When yttrium ruthenium oxide (YRuO3) [#62] is calculated with PBEsol+DMFT, the largest paramagnetic-state d-shell local moment at long times is 0.817 Bohr magnetons, the largest instantaneous d-shell magnetic moment is 1.416 Bohr magnetons and the quasiparticle mass enhancement is 3.385.
We ran TASK on In2Al4As5Sb [P3m1] (+0.5% biaxial strain in the (0001) plane) and found that its calculated energy gap is 1.7 eV.
We ran PET-OMat-S (machine-learned potential) on intermetallic MnNi7 [#139] and found that its G_VRH is 89.10 GPa, its Hill-averaged Young's modulus is 229.9 GPa, its elastic stiffness coefficient c11 is 253.8 GPa, its elastic stiffness coefficient c12 is 150.4 GPa, its elastic stiffness coefficient c13 is 146.9 GPa and its elastic stiffness coefficient c33 is 249.5 GPa.
We ran PBEsol on intermetallic VRe [#74] and found that its cell volume per atom is 14 Å³ per atom.
When strontium zirconium titanium oxide (SrZrTi2O7) [#5] is calculated with optB86b-vdW, the effective mass of electrons is 1.93 m0.
We ran HSE06 on BeZn3Se4 [P-43m] (+1.5% uniaxial strain along [001]) and found that its mass per unit volume is 5.005 g/cm3, its average nearest-neighbor distance is 2.344 Å, its smallest first-neighbour distance of selenium is 2.273 Å, its first-shell Se bond distance (max.) is 2.463 Å and its average lateral strain is -0.510 %.
We ran PBEsol on intermetallic TaW7 [#65] and found that its density of electronic states g(E) within roughly 0.2 eV on either side of the Fermi level is 0.399 states/eV per atom, its G_VRH is 150.0 GPa, its Hill-averaged Young's modulus is 387.6 GPa, its ΔE relative to Immm is -0.42 meV atom⁻¹, its νH is 0.292 and its aggregate compressional wave velocity VP is 5.155 km s⁻¹.
When ZnGaAsS [#160] (-1.6% biaxial strain in the (0001) plane) is calculated with PET-MAD-S 1.6 (machine-learned potential), the E_strain is 5.299 meV atom⁻¹ and the average in-plane stress (tensile positive) is -2.518 GPa.
We ran PET-OMat-S (machine-learned potential) on plutonium bismuth phosphide (Pu4BiP3) [#221] and found that its ΔEf is -0.9 eV/atom.
We ran r2SCAN on iridium oxide (IrO2) [#136] and found that its density of electronic states g(E) within roughly 0.2 eV on either side of the Fermi level is 0.472 states/eV per atom.
We ran PET-OMat-S (machine-learned potential) on CeIr3 [R-3m] (+1.6% uniaxial strain along [11-20]) and found that its E_strain is 2.010 meV atom⁻¹ and its σ (uniaxial, tension positive) is 2.480 GPa.
We ran PET-OMat-S+D3(BJ) (machine-learned potential) on ScGa3Al3Sb7 [R3m] and found that its elastic stiffness coefficient c44 is 16.47 GPa, its νH is 0.308, its aggregate compressional wave velocity VP is 4.091 km s⁻¹, its vt (polycrystal) is 2.156 km s⁻¹ and its elastic Debye temperature θD is 231.7 K.
When cadmium calcium oxide (Cd3CaO4) [#65] (+0.5% biaxial strain in the (001) plane) is calculated with optB88-vdW, the E_strain is 0.502 meV atom⁻¹ and the average in-plane stress (tensile positive) is 1.182 GPa.
We ran r2SCAN on lanthanum palladium aluminum silicide (La2Pd4Al3Si) [#115] and found that its cell volume per atom is 19 Å³ per atom.
We ran rev-vdW-DF2 on Sc6SeTe8 [#156] and found that its cell volume per atom is 29 Å³ per atom.
When intermetallic Pt3AgIn2 [#123] is calculated with PBEsol, the cell volume per atom is 17 Å³ per atom.
We ran QSGW on GaAlPAs [Pmm2] and found that its calculated energy gap is 2.1 eV.
When C8Br8O2Te2 [#2] is calculated with PBEsol, the calculated energy gap is 0.7 eV.
We ran LDA on SrB2PtO6 [R-3] (-3.6% biaxial strain in the (0001) plane) and found that its calculated smallest direct gap is 2.674 eV.
When K2InBiI6 [R3] is calculated with LC-ωPBE, the calculated energy gap is 6.9 eV.
When zinc sulfide (ZnS) [#156] (-0.8% biaxial strain in the (11-20) plane) is calculated with Stillinger-Weber (force field), the E_strain is 0.797 meV atom⁻¹ and the average in-plane stress (tensile positive) is -0.850 GPa.
When intermetallic Sc2Sn [#129] is calculated with HSE03, the density of electronic states g(E) within roughly 0.2 eV on either side of the Fermi level is 0.381 states/eV per atom.
We ran PET-OMAD-S (machine-learned potential) on intermetallic CaAg2Ga3 [#191] and found that its cell volume per atom is 19 Å³ per atom.
When CSe2 [#60] (at 2 GPa) is calculated with r²SCAN+D3(BJ)-ATM+SOC, the cell volume per atom is 25 Å³ per atom.